Calculated properties

r2SCAN on r2SCAN+rVV10 geometries run on hydroxylated monoclinic ZrO2(-111), with 4.5 bridging OH per nm², surface Zr atom (bonded to 6 O, and to O of the adsorbate; 1.7 Å below the adsorbate-free surface's top heavy atom) beside intact adsorbed acetone, coverage 0.75 per nm² (remark: a bond of the surface opens) finished: Bader effective charge of zirconium in the ground state = 2.65 e, final-state Bader charge of Zr, including the core-hole charge = 2.69 e